With r2SCAN, we obtain for the (312) surface of ScHf2ZrOs4 (I4/mmm) a surface energy γ of 2.98 J m-2.

Calculations on the (3-1-21) surface of BaSr3In6Ga2Ge15 (R3) with r2SCAN (remark: perhaps lowered by a distortion) yield a surface energy γ of 0.72 J m-2.